{"compound": "Sc3CoZn2", "space_group": "P4/mmm", "system": "neutral Sc-on-Co antisite, 24-atom cell, from the pure elements", "method": "SevenNet-l3i5 (machine-learned potential)", "formation enthalpy [eV]": 2.07}
{"compound": "Ga2In2S3Se", "system": "ultrathin sheet", "method": "PBEsol+D3", "electron effective mass m* [mₑ]": 0.20}
{"compound": "As4Ca2CuPt3", "space_group": "P-4m2", "system": "neutral As vacancy defect (site 1 of 3), calculated in a cell of 30 atoms", "method": "GGA-PBEsol", "N(E) within ~0.4 eV of EF [states/eV per atom]": 0.403}
{"compound": "Mg4RhCu", "space_group": "I422", "system": "(100) surface, 6.3 Å film", "method": "rMS-RPBEl", "N(E) within ~0.2 eV of EF [states/eV per atom]": 0.425}
{"compound": "Ge4NiPtZr2", "space_group": "Pm", "system": "Sb substitutional on Ge (next to 2 Ni and 1 Pt), substitution level 1/16", "method": "LDA", "remark": "doubtful: it includes the strain energy of another functional's geometry", "substitution energy [eV]": 0.46}
{"compound": "AlNi2P", "space_group": "P2_1/c", "system": "(010) surface plane, 8.2 Å thick film", "method": "HSE", "work function Φ [eV]": 4.70}
{"compound": "C4Hf2TiW", "space_group": "R3m", "system": "neutral Ti-on-W antisite, calculated in a cell of 32 atoms", "method": "LDA", "N(E) within ~0.4 eV of EF [states/eV per atom]": 0.240}
{"compound": "NaHgPbSb", "space_group": "F-43m", "system": "Bi substituting for Sb, 1 in 8", "method": "HSE", "calculated E_LUMO − E_HOMO [eV]": 0.000}
{"compound": "Hf2Te", "system": "(100) film, about 8 Å thick", "method": "HISS", "calculated band gap Eg [eV]": 0.00}
{"compound": "CaAuAs", "system": "(11-20) film, about 11 Å thick (on the ordered crystal's own axes)", "method": "vdW-DF3-opt2", "N(E) within ~0.2 eV of EF [states/eV per atom]": 0.316}
{"compound": "AlGaLi2Se3Te", "space_group": "P1", "method": "GGA-PBEsol", "crystal density [g/cm^3]": 4.003, "average nearest-neighbour interatomic distance [angstrom]": 2.466, "a [angstrom]": 6.867, "b-axis length [angstrom]": 6.994, "c [angstrom]": 8.484, "mean Te–neighbor distance (4 nearest neighbors) [angstrom]": 2.667}
{"compound": "La2O", "space_group": "P4/mmm", "system": "(110) surface plane, 12.8 Å thick film", "method": "BEEF-vdW", "calculated band gap Eg [eV]": 0.00}
{"compound": "C2N3Ti4V", "space_group": "R3m", "system": "O substitutional on N (site 3 of 3), substitution level 1/12", "method": "LDA", "remark": "doubtful: it includes the strain energy of another functional's geometry", "substitution energy [eV]": -1.77}
{"compound": "KMnF3", "space_group": "Pnma", "system": "O substituting for F (3-fold site), 8.33% O", "method": "r²SCAN", "remark": "not the ground state", "net spin magnetisation per cell [μ_B]": 19, "max. atomic spin moment ms [μ_B]": 4.359}
{"compound": "BN2Zr4", "space_group": "Cmcm", "system": "O substitutional on N, substitution level 1/12", "method": "GGA-PBEsol", "substitution energy [eV]": -1.59}
{"compound": "InNbZr2", "system": "slab model of the (110) surface, roughly 12 Å in thickness, outermost In sites occupied by Al", "method": "r²SCAN", "N(E) within ~0.2 eV of EF [states/eV per atom]": 1.096}